DFT results

We ran HSE06 on a (110) slab of monoclinic PdAu₂Sn₂Sb₂ (palladium gold tin antimonide) [C2/m, #12] (7.9-Å-thick slab) (remark: doubtful: it includes the strain energy of another functional's geometry) and found that its surface energy per unit area is 0.57 J/m². When the (10-10) surface of Pb2CdSe3 [P-3m1] (7.3 Å film) is calculated with HSE06, the surface energy per unit area is 0.32 J/m².